| Compound | Symmetry | Theory | Result |
|---|---|---|---|
| Li2O8PbSrV2 | Pc | DD-RSH-CAM with spin-orbit coupling | calculated band gap 5.64 eV |
| PaTiU | P-3m1 | r2SCAN meta-GGA | volume 20.0 Å³/atom |
| montroydite (mercury(II) oxide) | - | r²SCAN+D4 | shear modulus 15 GPa; Young's modulus 40 GPa |
| TaTe | P4/nmm | r²SCAN+D4 | net moment 0.00 μB/atom |